DFT results

Zr2Si (I4/mcm, no. 140), substitutional Ti impurity at the Si site (Ti_{Si}), 1 in 8 by r²SCAN -> energy of substitution 3.4 eV